Compound; Symmetry; System; Functional; Conduction-band effective mass [m_e]
hexagonal WMoSe₄; P-6m2, hexagonal; +1% biaxial strain in the (0001) plane; r2SCAN+D3(BJ); 0.72